Simulation summary

compound, space group, functional, DOS within ~0.2 eV of EF [states/eV per atom], mean Fermi speed [10⁵ m/s], ΔE (vs. P4/nmm phase) [meV per atom]
hexagonal iridium boride IrB, P-6m2, HSEsol, 0.285, 5.719, 9.50